Relaxed structures from a DFT study of these cases:
- an As vacancy with added 2 H near the interface of Al2O3 on As-terminated In0.5Ga0.5As(001)
- an As vacancy near the interface of Al2O3 on As-terminated In0.5Ga0.5As(001)

They can include metastable forms and reference structures, such as a clean host or a free molecule. Learned potentials proposed many of the starting structures, and made any amorphous part.

A periodic cell (Al58As55Ga24H6In24O81, net moment 1 μB), relaxed in HSE06:
248
Lattice="11.849 0 0 0 11.7451 0 -0.5169 -0.4714 31.2563" pbc="T T T"
As 0.919 0.736 0.23
As 7.944 2.086 0.221
As 4.16 4.737 0.22
As 8.112 7.752 0.266
As 10.65 4.853 0.408
H 5.267 5.764 0.41
As 0.656 6.52 0.507
As 3.46 9.348 0.637
As 9.592 9.702 0.64
In 11.809 2.77 1.558
In 5.791 8.74 1.551
Ga 2.654 11.478 1.6
Ga 8.524 0.017 1.736
In 5.724 2.946 1.679
Ga 2.626 5.743 1.898
Ga 9.003 5.948 1.866
In 11.686 8.63 1.887
As 4.114 1.315 3.011
As 10.088 1.401 3.098
As 7.384 4.42 3.11
As 4.195 7.21 3.178
As 7.252 10.189 3.201
As 1.418 4.135 3.287
As 1.396 10.145 3.302
As 10.14 7.299 3.514
In 5.662 -0.069 4.64
Ga 8.695 2.84 4.576
Ga 2.848 2.74 4.668
In 5.718 5.731 4.687
Ga 2.813 8.652 4.675
In 11.59 11.637 4.66
In 11.725 5.658 4.772
Ga 8.653 8.768 4.765
As 1.415 1.317 6.12
As 7.326 1.371 6.081
As 4.139 10.162 6.141
As 4.176 4.216 6.158
As 10.035 4.24 6.155
As 1.457 7.195 6.167
As 7.287 7.241 6.156
As 10.05 10.197 6.197
Ga 8.679 -0.077 7.605
In 5.767 2.783 7.641
In 11.678 2.796 7.607
Ga 2.803 5.711 7.603
Ga 8.683 5.767 7.591
In 5.728 8.712 7.647
In 11.674 8.674 7.609
Ga 2.762 11.604 7.606
As 4.147 1.308 9.086
As 10.072 1.341 9.076
As 1.412 4.284 9.079
As 7.331 4.306 9.081
As 4.146 7.185 9.071
As 10.056 7.218 9.075
As 1.412 10.15 9.086
As 7.343 10.189 9.091
Ga 2.782 2.799 10.525
Ga 8.711 2.831 10.51
In 11.64 5.741 10.548
Ga 2.78 8.649 10.521
In 5.751 -0.127 10.59
In 11.667 -0.124 10.554
In 5.717 5.739 10.575
Ga 8.715 8.717 10.559
As 1.398 1.379 12.007
As 7.339 1.419 12.006
As 4.14 4.231 12.041
As 10.086 4.221 12.017
As 1.359 7.248 11.996
As 7.316 7.233 12.005
As 4.2 10.049 11.994
As 10.096 10.177 12.055
Ga 2.821 -0.162 13.314
Ga 2.689 5.718 13.389
Ga 8.682 5.717 13.386
Ga 8.759 0.009 13.455
In -0.188 2.797 13.58
In 5.767 2.815 13.577
In -0.156 8.727 13.571
In 5.783 8.653 13.604
As 4.15 1.197 14.858
As 4.053 7.071 14.895
As 10.002 7.144 14.858
As 1.499 10.299 14.917
As 7.446 10.28 14.895
As 1.382 4.349 15.006
As 7.372 4.359 15.027
As 10.125 1.332 15.124
Ga 2.655 2.59 16.219
Ga 2.913 8.789 16.254
Ga 8.841 8.783 16.305
In 5.714 -0.222 16.445
Ga 8.72 2.88 16.5
In 5.636 5.698 16.489
In 11.534 5.781 16.474
In -0.06 -0.158 16.692
H 1.514 1.73 16.956
As 0.795 7.943 17.482
As 6.628 7.94 17.475
As 4.449 3.493 17.657
As 4.716 9.497 17.834
H 8.442 0.325 17.873
As 7.352 1.377 17.895
As 10.704 9.43 17.928
As 10.035 4.472 18.242
H 1.986 0.104 18.759
H 1.135 7.635 18.927
Al 3.01 3.96 19.441
O 9.686 -0.285 19.746
Al 4.663 1.92 19.702
O 1.419 4.633 19.787
O 6.9 5.904 19.817
O 4.741 0.247 19.861
O 0.111 1.889 19.893
Al -0.122 3.673 19.865
Al 6.947 7.843 19.884
Al 8.66 5.706 19.952
Al 1.678 0.916 20.082
O 6.992 9.615 20.145
O 2.927 2.316 20.213
O 8.801 7.474 20.381
Al 10.498 1.01 20.482
Al 7.515 1.769 20.479
O 9.242 2.312 20.499
O 3.833 5.195 20.506
Al 8.391 10.655 20.504
O 5.996 2.747 20.616
Al 5.711 10.823 20.614
Al 5.484 5.768 20.858
O 7.194 0.119 21.035
Al 2.153 5.854 21.031
O 5.473 7.536 21.078
O 1.165 -0.08 21.415
O 2.644 7.533 21.397
O 11.205 3.798 21.602
O 8.781 4.944 21.578
O 0.405 6.368 21.601
Al 9.861 8.232 21.653
O -0.292 8.872 21.851
O 9.158 9.854 21.874
Al 9.372 3.313 21.98
Al 4.15 8.349 21.993
O 4.724 10.096 21.974
O 10.537 0.732 22.271
O 7.717 2.479 22.421
Al 6.029 3.283 22.37
O 6.247 5.093 22.357
Al 1.093 7.837 22.392
Al 0.64 10.388 22.411
O 2.043 4.811 22.506
Al 0.235 4.957 22.627
O 4.352 2.768 22.673
Al 7.931 5.868 22.889
Al 2.758 3.322 22.991
O 9.261 7.161 22.971
O 1.931 9.379 23.044
Al 9.718 10.845 23.222
Al 11.438 1.861 23.307
O 1.23 2.542 23.355
Al 4.773 11.002 23.573
O 5.879 0.748 23.722
O 10.047 2.959 23.653
O 4.114 7.735 23.698
O 11.38 10.691 23.841
O 8.452 0.048 23.975
Al 7.448 1.524 23.961
O 3.527 0.527 24.145
O 1.245 7.274 24.089
O 7.077 7.011 24.219
O 6.24 3.109 24.277
O 8.336 4.842 24.35
O -0.389 5.133 24.308
Al 4.64 1.952 24.401
O 6.106 10.013 24.35
O 9.001 9.448 24.5
Al 8.783 7.721 24.602
Al 2.581 8.562 24.564
O 3.164 3.332 24.766
Al 5.386 7.17 24.769
O 3.751 9.972 24.845
Al 9.963 4.266 24.877
Al 7.68 10.482 24.93
O -0.015 1.377 24.974
Al 6.695 4.627 25.064
O 5.109 5.456 25.241
Al 1.493 2.395 25.277
Al 0.809 6.078 25.33
Al -0.137 -0.296 25.395
Al 3.014 -0.292 25.68
O 7.896 1.651 25.784
Al 3.615 4.64 25.89
O 9.565 7.001 25.939
O 1.349 10.736 25.937
O 2.459 5.894 25.972
Al 5.304 9.842 25.974
O 4.931 2.006 26.236
O 2.437 1.29 26.323
O 0.92 3.669 26.302
O 5.318 8.079 26.299
O 2.224 8.43 26.318
O 9.85 3.446 26.432
O 10.329 0.053 26.482
Al 9.506 1.661 26.595
O 7.093 10.256 26.57
Al 6.555 2.339 26.723
O 6.818 4.106 26.724
O 0.282 6.713 26.904
O 4.414 11.109 26.869
Al 10.573 7.557 27.235
O 11.14 9.254 27.264
Al 1.132 9.552 27.339
Al 3.495 2.041 27.543
O 3.502 3.859 27.504
Al 2.128 6.983 27.486
Al 1.091 3.656 28.027
Al 5.2 7.614 28.039
Al 10.627 10.829 27.986
O 3.828 6.521 28.249
Al 7.682 10.02 28.231
Al 9.684 3.707 28.287
Al 6.756 4.844 28.328
O 9.369 1.934 28.362
O 6.895 2.019 28.389
O 6.582 6.578 28.418
O 8.387 8.466 28.365
O 0.465 11.122 28.38
Al 4.75 11.218 28.63
O 1.851 2.134 28.651
O 11.332 4.105 28.708
O 8.46 4.913 28.743
O 1.664 5.3 28.729
O 1.774 8.45 28.658
O 9.041 11.116 28.695
O 10.326 6.765 28.827
O 4.701 9.152 28.771
O 4.459 1.336 28.889
Al 3.611 4.899 29.01
O 6.544 11.171 28.994
Al 8.427 6.864 29.09
Al 7.988 0.804 29.182
O 5.438 4.097 29.217
O 2.982 11.039 29.185
Al 1.552 0.454 29.355
Al -0.113 5.737 29.362
Al 3.062 9.277 29.581
Al 5.682 2.354 29.672
H 9.492 9.438 30.467

A periodic cell (Al58As55Ga24H6In24O81, charge -1), relaxed in HSE06:
248
Lattice="11.849 0 0 0 11.7451 0 -0.5169 -0.4714 31.2563" pbc="T T T"
As 0.939 0.744 0.216
As 7.963 2.085 0.224
As 4.162 4.73 0.219
As 8.12 7.745 0.262
As 10.644 4.819 0.387
H 5.262 5.757 0.442
As 0.644 6.491 0.473
As 3.464 9.346 0.63
As 9.594 9.696 0.646
In 11.802 2.75 1.561
In 5.79 8.724 1.552
Ga 2.652 11.469 1.6
Ga 8.521 0.007 1.738
In 5.724 2.932 1.668
Ga 2.609 5.723 1.886
Ga 9.004 5.926 1.852
In 11.688 8.598 1.873
As 4.111 1.302 3.015
As 10.084 1.38 3.114
As 7.377 4.403 3.114
As 4.178 7.191 3.179
As 7.245 10.173 3.207
As 1.405 4.12 3.292
As 1.383 10.125 3.298
As 10.135 7.277 3.509
Ga 8.681 2.818 4.586
In 5.648 11.653 4.647
Ga 2.835 2.72 4.674
In 5.7 5.707 4.69
Ga 2.795 8.63 4.68
In 11.577 11.604 4.675
In 11.708 5.636 4.781
Ga 8.641 8.738 4.767
As 1.403 1.292 6.133
As 7.309 1.345 6.093
As 4.16 4.191 6.172
As 10.019 4.217 6.17
As 1.438 7.171 6.179
As 7.27 7.213 6.167
As 4.121 10.139 6.152
As 10.029 10.162 6.212
Ga 8.652 -0.113 7.622
In 11.657 2.763 7.624
Ga 2.776 5.68 7.619
Ga 8.66 5.734 7.614
In 11.648 8.635 7.632
Ga 2.746 11.578 7.628
In 5.744 2.748 7.66
In 5.705 8.682 7.662
As 4.135 1.272 9.12
As 10.046 1.302 9.089
As 1.388 4.25 9.101
As 7.309 4.266 9.104
As 4.118 7.156 9.084
As 10.03 7.18 9.107
As 1.383 10.123 9.099
As 7.31 10.159 9.118
Ga 8.684 2.779 10.539
Ga 2.745 8.619 10.537
Ga 2.754 2.759 10.555
In 5.683 5.7 10.589
In 11.606 5.69 10.588
Ga 8.679 8.683 10.591
In 11.633 11.583 10.582
In 5.73 11.581 10.652
As 1.364 1.337 12.034
As 1.321 7.225 12.01
As 7.273 7.192 12.023
As 4.144 10.016 12.031
As 7.338 1.371 12.071
As 10.063 4.145 12.051
As 4.114 4.194 12.062
As 10.06 10.145 12.086
Ga 8.636 5.648 13.385
Ga 2.653 5.693 13.397
Ga 2.747 11.528 13.378
Ga 8.767 -0.031 13.555
In -0.221 2.712 13.65
In 5.732 2.772 13.616
In 5.729 8.61 13.628
In -0.195 8.696 13.606
As 9.946 7.083 14.833
As 4.093 1.164 14.887
As 4.001 7.032 14.925
As 7.379 10.238 14.921
As 1.349 4.328 15.002
As 1.384 10.29 14.998
As 7.339 4.319 15.057
As 10.175 1.225 15.261
Ga 2.63 2.601 16.247
Ga 8.729 8.67 16.288
Ga 2.833 8.763 16.266
In 5.659 -0.243 16.486
Ga 8.713 2.829 16.523
In 5.574 5.64 16.533
In 11.48 5.738 16.464
H 1.493 1.821 17.02
In -0.062 11.455 17.025
As 0.693 7.893 17.505
As 6.531 7.902 17.498
As 4.449 3.425 17.675
H 8.41 0.282 17.845
As 4.632 9.472 17.85
As 7.323 1.335 17.904
As 10.506 9.259 17.928
As 10.006 4.451 18.247
H 1.006 7.549 18.947
H 2.626 0.829 18.957
Al 1.154 0.448 19.415
Al 3.054 4.102 19.414
O 9.647 -0.261 19.712
O 1.419 4.694 19.71
O 0.042 1.879 19.784
Al -0.084 3.664 19.821
O 6.898 5.915 19.814
Al 4.575 1.986 19.88
Al 6.946 7.866 19.897
O 4.795 0.325 19.96
Al 8.652 5.707 19.956
O 6.981 9.645 20.132
O 3.852 5.386 20.403
O 8.768 7.48 20.398
Al 10.47 1.013 20.475
Al 7.495 1.767 20.466
O 9.212 2.32 20.488
Al 8.388 10.667 20.498
O 3.096 2.749 20.588
O 6.03 2.803 20.63
Al 5.73 10.859 20.669
Al 5.502 5.814 20.87
O 0.811 11.325 20.909
Al 2.164 5.907 21.013
O 7.219 0.129 21.091
O 5.511 7.577 21.117
O 2.643 7.58 21.429
O 11.251 3.754 21.574
O 8.808 4.95 21.58
O 0.444 6.34 21.621
Al 9.823 8.232 21.662
O -0.337 8.777 21.882
O 9.17 9.879 21.867
Al 9.383 3.305 21.971
Al 4.164 8.373 22.01
O 4.725 10.122 21.997
O 10.551 0.786 22.256
Al 2.795 3.113 22.345
Al 0.557 10.323 22.273
Al 6.085 3.313 22.401
O 2.122 4.745 22.401
O 6.271 5.127 22.366
Al 1.084 7.809 22.442
O 7.74 2.492 22.455
Al 0.331 4.892 22.601
O 4.451 2.753 22.729
Al 7.952 5.875 22.894
O 9.239 7.178 22.981
O 1.864 9.411 23.045
Al -0.35 1.925 23.236
O 1.34 2.481 23.176
Al 9.72 10.885 23.215
O 10.086 2.98 23.633
Al 4.781 11.039 23.593
O 4.122 7.764 23.712
O 5.888 0.76 23.817
O 11.4 10.745 23.774
O 8.457 0.073 23.979
Al 7.45 1.553 23.996
O 3.519 0.553 24.131
O 1.293 7.242 24.124
O 6.302 3.142 24.326
O -0.326 5.109 24.27
O 7.086 7.008 24.264
O 6.109 10.003 24.341
Al 4.606 2.022 24.422
O 8.384 4.869 24.354
O 9.005 9.47 24.498
Al 8.782 7.741 24.615
Al 2.573 8.591 24.559
O 3.237 3.317 24.786
Al 10.012 4.278 24.846
Al 5.387 7.187 24.789
O 3.752 10 24.84
O 0.093 1.461 24.9
Al 7.675 10.503 24.913
Al 6.742 4.679 25.081
Al 1.64 2.472 25.155
Al -0.073 -0.209 25.312
O 5.147 5.477 25.262
Al 0.893 5.97 25.352
Al 3.019 -0.255 25.671
O 7.935 1.667 25.808
Al 3.652 4.633 25.859
O 9.586 7.029 25.943
O 1.358 10.771 25.918
O 2.558 5.945 25.995
Al 5.304 9.862 25.967
O 1.007 3.777 26.203
O 2.452 1.325 26.315
O 4.964 2.017 26.269
O 5.322 8.106 26.317
O 2.238 8.477 26.319
O 10.406 0.119 26.432
O 9.901 3.473 26.414
Al 9.545 1.697 26.587
O 7.095 10.283 26.558
Al 6.588 2.379 26.713
O 6.867 4.142 26.739
O 0.333 6.689 26.902
O 4.416 11.126 26.869
Al 10.641 7.564 27.2
O 11.166 9.269 27.245
Al 1.151 9.592 27.325
Al 3.528 2.067 27.521
O 3.517 3.887 27.515
Al 2.183 7.028 27.473
Al 10.657 10.862 27.925
Al 1.152 3.7 27.953
Al 5.236 7.65 28.058
Al 7.694 10.066 28.214
Al 9.724 3.746 28.266
Al 6.79 4.868 28.34
O 3.861 6.572 28.297
O 9.403 1.975 28.354
O 6.922 2.07 28.393
O 6.614 6.602 28.42
O 8.369 8.514 28.401
O 0.485 11.144 28.37
O 1.852 2.166 28.623
O -0.467 4.146 28.646
O 9.068 11.162 28.633
Al 4.768 11.251 28.625
O 8.5 4.948 28.741
O 1.709 5.328 28.72
O 1.793 8.483 28.652
O 10.359 6.806 28.804
O 4.73 9.193 28.788
O 4.471 1.365 28.895
Al 3.635 4.932 29.006
O 6.568 11.221 28.982
Al 8.456 6.897 29.069
Al 8.018 0.846 29.158
O 5.465 4.132 29.233
O 2.999 11.07 29.192
Al 1.568 0.49 29.329
Al -0.059 5.776 29.295
Al 3.081 9.307 29.576
Al 5.698 2.382 29.664
H 9.476 9.452 30.47

A periodic cell (Al58As55Ga24H6In24O81, charge -1), relaxed in HSE06:
248
Lattice="11.849 0 0 0 11.7451 0 -0.5169 -0.4714 31.2563" pbc="T T T"
As 0.904 0.731 0.202
As 7.953 2.098 0.19
As 4.163 4.742 0.206
As 8.117 7.774 0.256
As 10.655 4.853 0.391
H 5.259 5.778 0.399
As 0.664 6.516 0.488
As 3.431 9.345 0.635
As 9.594 9.722 0.634
In 11.802 2.764 1.543
In 5.77 8.751 1.548
Ga 2.636 11.486 1.589
Ga 8.515 0.036 1.722
In 5.724 2.955 1.65
Ga 9.001 5.955 1.848
Ga 2.622 5.739 1.888
In 11.688 8.63 1.869
As 4.102 1.329 2.996
As 10.075 1.411 3.1
As 7.373 4.43 3.1
As 4.177 7.216 3.181
As 7.237 10.204 3.19
As 1.402 4.138 3.279
As 1.376 10.158 3.3
As 10.13 7.31 3.501
In 5.638 -0.06 4.632
Ga 8.677 2.852 4.577
Ga 2.83 2.748 4.665
In 5.702 5.735 4.686
Ga 2.79 8.662 4.678
In 11.568 11.642 4.669
In 11.705 5.662 4.767
Ga 8.633 8.774 4.756
As 1.391 1.332 6.125
As 7.296 1.384 6.078
As 4.112 10.18 6.145
As 4.15 4.228 6.162
As 10.011 4.255 6.16
As 1.425 7.206 6.168
As 7.261 7.254 6.159
As 10.015 10.203 6.201
Ga 8.638 -0.068 7.612
In 5.736 2.791 7.649
In 11.648 2.806 7.621
Ga 2.767 5.723 7.611
Ga 8.651 5.777 7.606
In 11.636 8.677 7.62
Ga 2.736 11.623 7.621
In 5.697 8.726 7.656
As 4.12 1.328 9.11
As 10.028 1.35 9.079
As 1.375 4.301 9.094
As 7.295 4.313 9.093
As 4.102 7.205 9.076
As 10.014 7.231 9.095
As 1.365 10.172 9.085
As 7.295 10.212 9.111
Ga 8.669 2.83 10.534
Ga 2.727 8.675 10.526
In 5.713 -0.105 10.643
In 11.615 -0.113 10.572
Ga 2.746 2.821 10.554
In 5.667 5.748 10.579
In 11.591 5.744 10.578
Ga 8.664 8.736 10.583
As 1.346 1.393 12.015
As 10.046 4.203 12.04
As 7.256 7.245 12.007
As 1.297 7.288 11.998
As 4.119 10.084 12.015
As 7.314 1.434 12.066
As 4.099 4.261 12.07
As 10.042 10.198 12.082
Ga 2.726 -0.148 13.371
Ga 8.613 5.7 13.378
Ga 2.633 5.775 13.398
Ga 8.741 0.026 13.541
In -0.223 2.781 13.63
In 5.725 2.841 13.631
In 5.707 8.672 13.596
In -0.214 8.751 13.609
As 9.918 7.139 14.829
As 4.044 1.254 14.881
As 3.968 7.148 14.915
As 7.348 10.287 14.903
As 1.336 4.395 14.989
As 1.365 10.357 14.993
As 7.293 4.434 15.066
As 10.156 1.299 15.227
Ga 2.668 2.752 16.3
Ga 8.679 8.712 16.285
Ga 2.797 8.843 16.302
In 5.582 -0.21 16.423
In 11.472 5.798 16.445
Ga 8.702 2.924 16.466
In 5.439 5.707 16.556
In -0.103 -0.222 16.987
H 1.542 1.968 17.098
As 6.494 7.94 17.521
As 0.652 7.956 17.515
H 8.406 0.312 17.705
As 4.542 3.495 17.668
As 7.302 1.355 17.768
As 10.46 9.326 17.903
As 4.631 9.553 17.897
As 10.051 4.481 18.247
H 0.951 7.592 18.955
H 2.621 0.694 19.069
Al 1.105 0.439 19.387
Al 3.131 3.992 19.466
O 9.613 -0.223 19.711
O 0.034 1.908 19.737
O 1.495 4.668 19.728
Al -0.029 3.687 19.823
O 6.954 5.884 19.817
Al 6.963 7.828 19.909
Al 8.712 5.702 19.963
Al 7.5 1.719 20.198
O 6.983 9.606 20.165
O 4.68 0.36 20.316
Al 10.461 1.068 20.404
O 8.78 7.478 20.449
O 9.164 2.342 20.471
O 3.908 5.299 20.478
Al 8.38 10.643 20.464
O 6.157 2.79 20.73
Al 5.713 10.815 20.672
Al 4.561 1.944 20.81
O 3.009 2.767 20.768
Al 5.558 5.748 20.867
O 0.614 11.352 20.885
O 7.222 0.14 20.994
Al 2.21 5.857 21.02
O 5.544 7.509 21.132
O 2.665 7.549 21.399
O 11.307 3.709 21.59
O 8.87 4.904 21.57
O 0.466 6.306 21.597
Al 9.762 8.246 21.763
O 11.478 8.734 21.872
O 9.158 9.933 21.904
Al 9.41 3.249 22.014
Al 4.194 8.306 22.007
O 4.775 10.03 22.023
O 10.481 0.94 22.229
Al 0.522 10.288 22.225
O 6.326 5.088 22.381
Al 1.092 7.801 22.371
Al 6.264 3.281 22.501
O 2.153 4.816 22.507
O 4.551 2.582 22.598
Al 2.837 3.207 22.594
Al 0.342 4.89 22.623
O 7.871 2.475 22.661
Al 7.992 5.769 22.867
O 9.113 7.162 23.037
O 1.869 9.433 22.963
Al 9.778 11.177 22.988
Al -0.334 2.003 23.243
O 1.34 2.51 23.226
Al 4.832 10.974 23.592
O 10.178 3.067 23.69
O 4.094 7.728 23.715
O 11.34 10.76 23.681
O 5.95 0.716 23.833
O 8.509 -0.065 24.046
O 3.577 0.515 24.11
Al 7.529 1.44 24.06
O 1.259 7.336 24.082
O 8.393 4.805 24.33
O -0.295 5.165 24.288
Al 4.681 1.955 24.437
O 6.216 3.184 24.362
O 6.139 9.943 24.357
O 7.004 6.761 24.493
Al 2.555 8.621 24.518
O 3.257 3.264 24.616
Al 8.719 7.495 24.769
O 8.96 9.17 24.835
O 3.766 9.973 24.819
O 0.089 1.38 24.855
Al 10.028 4.37 24.926
Al 5.278 7.127 24.861
Al 7.739 10.324 24.959
Al 1.617 2.379 25.146
Al 6.705 4.795 25.064
Al -0.116 -0.279 25.264
O 5.017 5.426 25.286
Al 0.852 6.125 25.303
Al 3.023 -0.303 25.643
O 7.961 1.674 25.808
Al 3.551 4.56 25.817
O 1.338 10.713 25.849
O 2.478 5.893 25.954
O 9.661 6.673 25.969
Al 5.317 9.839 25.982
O 1.037 3.628 26.223
O 2.479 1.274 26.277
O 4.966 1.995 26.265
O 5.276 8.089 26.349
O 2.243 8.439 26.286
O 10.409 0.097 26.426
O 9.914 3.467 26.45
Al 9.57 1.692 26.598
O 7.052 10.275 26.591
Al 6.594 2.428 26.668
O 6.866 4.189 26.713
O 0.333 6.71 26.905
O 4.39 11.083 26.873
Al 10.599 7.497 27.219
O 11.142 9.213 27.213
Al 1.133 9.538 27.289
Al 3.523 2.007 27.523
O 3.486 3.828 27.476
Al 2.169 6.992 27.458
Al 10.65 10.812 27.898
Al 1.142 3.629 27.959
Al 5.203 7.623 28.081
Al 7.704 10.012 28.212
O 6.923 2.048 28.343
Al 9.714 3.724 28.29
Al 6.773 4.868 28.331
O 3.836 6.526 28.268
O 8.432 8.451 28.318
O 0.487 11.082 28.335
O 9.403 1.944 28.365
O 6.596 6.6 28.453
O 1.862 2.095 28.614
O 1.794 8.454 28.626
O 9.067 11.121 28.618
Al 4.769 11.208 28.631
O -0.467 4.092 28.67
O 1.698 5.27 28.711
O 8.479 4.924 28.764
O 10.368 6.751 28.833
O 4.715 9.163 28.816
O 4.482 1.322 28.887
Al 3.618 4.883 28.972
O 6.575 11.171 28.999
Al 8.008 0.814 29.128
Al 8.462 6.865 29.093
O 5.442 4.099 29.191
O 2.994 11.044 29.2
Al 1.552 0.433 29.322
Al -0.057 5.717 29.329
Al 5.711 2.353 29.626
Al 3.054 9.285 29.578
H 9.48 9.47 30.457
